When Y₅Ni₂ (space group #15) (temperature: melting, phases: both) is calculated with ab initio molecular dynamics (r2SCAN, at a learned potential's melting point), the volume of the crystal at the calculated melting point, by ab initio dynamics is 26.72 Å³ per atom.